Simulation summary

PBE0-D3(BJ)/SMD//B3LYP-D4 run on Si-H oxidation in Si(SiH3)2(OH)-H by H2O2 with HCl in water (Si cluster model), 3 further explicit waters, etchant at 1 mol/L, its parts already together, multistep oxidation (remark: this method missed its lab check) finished: ΔG‡ at 25 °C (maximum rise in G from the reactants or any prior minimum) = 96.0 kJ/mol, lg(k/s⁻¹) per bond from Eyring theory at 25 °C and c(preassociated etchant) = 1 mol/L = -4.0
LC-ωPBE-D3(BJ)/SMD//B3LYP-D4 run on hydrolysis of the Si-O bond of a Si(CH2CH2CF3)(CH3)2-OSiH3 model cluster (silylated oxide or low-k film) under acidic attack by H3O⁺ in aqueous solution, 3 further explicit waters, etchant at 1 mol/L, associative path (remark: this method missed its lab check; probably too high, as the hydronium must stay beside the bond) finished: ΔG‡ at 25 °C (maximum rise in G from the reactants or any prior minimum) = 101.1 kJ/mol, log10 of the pseudo-first-order Eyring rate constant per bond in s⁻¹ at 25 °C and 1 mol/L etchant = -4.9
LC-ωPBE-D3(BJ)/SMD//B3LYP-D4 run on In–P bond cleavage in In(OH)2(H2O)-PH2 (a cluster model of InP) by HF in aqueous solution, 2 further explicit waters, etchant at 1 mol/L, a path on which the metal first binds the new group (remark: this method missed its lab check; the metal has fewer neighbors than in many solids, so may react far more easily than its film; the metal may hold too few waters; ωB97M-V's barriers on metals are below measured ones) finished: free energy of activation ΔG_act (25 °C, max. rise from reactants or any prior minimum, even off-path) = 80.0 kJ/mol, log10 of the pseudo-first-order Eyring rate constant per bond in s⁻¹ at 25 °C and 1 mol/L etchant = -1.2
ωB97M-V/C-PCM//B3LYP-D4 run on breaking of the Si-N bond by H2PO4⁻(aq) in SiN_x modeled as the cluster Si(NH2)(OH)2-NH2, 3 further explicit waters, etchant at 1 mol/L, associative path (remark: this method missed its lab check; ωB97M-V's Si-N barriers are far below those from measured etch rates) finished: ΔG‡ at 25 °C (maximum rise in G from the reactants or any prior minimum) = 39.2 kJ/mol, log10 of the pseudo-first-order Eyring rate constant per bond in s⁻¹ at 25 °C and 1 mol/L etchant = 5.9